Calculated properties

Ag3V (space group Pm-3m), +1% uniaxial strain along [111]
functional: PBE
length of lattice vector a: 4.140 Å
mass density: 8.763 g/cm^3
average nearest-neighbor distance: 2.915 Å
shortest Ag–X distance (X in the first shell): 2.915 Å
longest Ag bond length in the first coordination shell: 2.940 Å
⟨ε_⊥⟩: -0.281 %

GeO6Si2 (space group C2)
functional: PBE
length of lattice vector a: 8.806 Å
b-axis lattice constant: 4.999 Å
cell length c: 5.573 Å
mass density: 3.043 g/cm^3
average nearest-neighbor distance: 1.645 Å
cell angle beta (conventional cell): 90.66 deg

Ca2MgF6 (space group P-3m1)
functional: PBE
length of lattice vector a: 3.820 Å
cell length c: 9.102 Å
mass density: 3.154 g/cm^3
average nearest-neighbor distance: 2.231 Å

ordered Cd0.25Hg0.25Zn0.5Se (space group P3m1), -1% biaxial strain in the (11-20) plane
functional: PBE
length of lattice vector a: 4.197 Å
cell length c: 13.80 Å
mass density: 5.930 g/cm^3
average nearest-neighbor distance: 2.531 Å
shortest Hg–X distance (X in the first shell): 2.660 Å
longest Hg bond length in the first coordination shell: 2.666 Å

ordered Ta0.5Nb0.5N (space group P-3m1), +2.4% biaxial strain in the (0001) plane
functional: PBE
length of lattice vector a: 3.047 Å
cell length c: 11.06 Å
mass density: 11.27 g/cm^3
average nearest-neighbor distance: 2.231 Å
shortest Nb–X distance (X in the first shell): 2.232 Å
longest Nb bond length in the first coordination shell: 2.247 Å

Ir3Ru4 (space group P3m1), at 12 GPa
functional: PBEsol
length of lattice vector a: 2.679 Å
cell length c: 29.83 Å
mass density: 17.57 g/cm^3
average nearest-neighbor distance: 2.611 Å
shortest Ru–X distance (X in the first shell): 2.574 Å
longest Ru bond length in the first coordination shell: 2.679 Å

Ag3Cu2GaNi2 (space group Pmmm)
functional: PBE
length of lattice vector a: 3.824 Å
b-axis lattice constant: 4.055 Å
cell length c: 7.317 Å
mass density: 9.335 g/cm^3
average nearest-neighbor distance: 2.621 Å

ordered PdTeSe0.5S0.5 (space group P3m1)
functional: PBE+D3(BJ)
length of lattice vector a: 3.858 Å
cell length c: 9.581 Å
mass density: 7.787 g/cm^3
average nearest-neighbor distance: 2.579 Å